DFT results

the aqueous conversion of [Ta(C2H3O2)(OH)4(H2O)] (octahedral, singlet, ligand bound by 1 carboxyl O) to [TaO(C2H3O2)(OH)2(H2O)] (octahedral, singlet, ligand bound by 2 carboxyl O) (balanced by liquid water; ligand, in any protonation state: acetate) was studied in r2SCAN-D4/SMD//B3LYP-D4 with no outer waters (remark: not checked against measurements), where its standard Gibbs energy change at 25 °C equals 23.3 kJ/mol.

the Σ9 (221)[1-10] symmetric tilt grain boundary in fluorite NiSi2 was studied in PBEsol + Landauer transport (remark: the same calculation in r2SCAN missed its lab check on pure metals' clean boundaries), where its specific resistance equals 2.34 fΩ m², its mean electron reflection probability equals 58.5 % and its Landauer conductance per area equals 0.2501 ×10¹⁵ S/m².

CHC(CH)N on the Si-terminated (111) surface of CoSi₂ was studied in r2SCAN+rVV10//rev-vdW-DF2 (remark: the same calculation in rev-vdW-DF2 missed its lab check), where its formation energy (against CH4(g), NH3(g) and H2(g)) equals 4.75 eV.

the CH₃C(CH₂)CH₃* + O* → CH₃C(CH₂)CH₂* + OH* step on the (321) surface of Mo was studied in rev-vdW-DF2 (remark: not checked against measurements), where its reaction energy (each species adsorbed separately) equals -0.13 eV.

The band of the Si-P stretch of PH2 bonded to Si (mixed with the skeletal bend at Si bonded to C, P and two Si; skeletal bend at CH bonded to three Si; one mode per cell) at the reacting site after the step PH3(g) → PH2* + H* (at the two atoms of one dimer (bare Si and bare C)) on (2×1) reconstruction of clean Si(001) (supercell cross-section 2.4 nm²) was studied in DFT (PBEsol) (remark: the product may have lower forms; less sure, as it couples to atoms that were held), where its harmonic wavenumber equals 474 cm-1.

Within harmonic transition-state theory on RPBE//rev-vdW-DF2, the reaction Al(Me-amd)(C2H5)2* → Al(Me-amd)(C2H5)* + C2H5* on Al-terminated RuAl(100) (Me-amd: N,N'-dimethylacetamidinate) is found to have a log10 of the forward rate constant in s⁻¹ (200 °C) of 5.0, a log10 of the forward rate constant in s⁻¹ (300 °C) of 6.2, a log10 of the forward rate constant in s⁻¹ (400 °C) of 7.1, a log10 of the backward rate constant in s⁻¹ (300 °C, per site at unit coverages) of 2.6 and a log10 of the reaction probability per collision from the gas (300 °C) of -17.0.

Y₃Ni₇B₂ in P6₃/mmc, hexagonal (r2SCAN-optimized geometry) was studied in LAK + Boltzmann transport with a constant mean free path (remark: the same calculation in r2SCAN missed its lab check), where its ordinary weak-field Hall coefficient at 295 K (negative if electron-like) (field along a) equals -4.32 ×10⁻¹⁰ m³/C, its ordinary weak-field Hall coefficient at 295 K (negative if electron-like) (field along c) equals -4.96 ×10⁻¹⁰ m³/C and its ordinary weak-field Hall coefficient at 295 K (negative if electron-like) (averaged over directions) equals -4.53 ×10⁻¹⁰ m³/C.

Within r2SCAN+rVV10, a single Sn adatom on free-standing monolayer h-BN with a six-atom ring vacancy (adsorption configuration, supercell of 66 atoms excluding the adatom) is found to have a highest filled level relative to the vacuum (on the atom's side) of -5.09 eV and a lowest empty level relative to the vacuum (on the atom's side) of -3.60 eV.